Simulation summary

## interstitial Al in amorphous Sc2O3, mean over the most stable site of each cell
DFT-r2SCAN results
remark: not checked against measurements; a learned potential made the glass; charge or spin leaves the guest in some cells; a charge between them is left out, as it didn't stay on the guest
(+1/+3) defect level above the top of the valence band: 3.69 eV

## 4H-SiC [P63mc], interstitial C next to interstitial N, 4H polytype, charge 0, spin 1/2, about C1 symmetry, nucleus: Si with 4 C at 1.84 to 1.89 Å, 2.75 Å from the atom with the most spin
PBEsol on HSE06 geometries results
remark: this charge is never the stable one
net unpaired spin inside the atomic Voronoi polyhedron: 0.041 electrons